[r2SCAN meta-GGA] SnO2 (stannic oxide) (C2/m): mass density = 6.67 g/cc, formation energy with respect to competing phases = 40 meV atom⁻¹, cohesive energy = 4.77 eV/atom [experiment: SnO2 (P42/mnm): cohesive energy = 4.76 eV per atom (heats of formation); SnO2 (cassiterite, P42/mnm): density = 7 g/cm³ (synthetic)]